First-principles data

- Ge4RuP4 (P1), biaxial ε∥ = +1.5%, (001) plane: PBEsol (remark: without LO-TO splitting) highest optical phonon frequency at Γ 407 cm^-1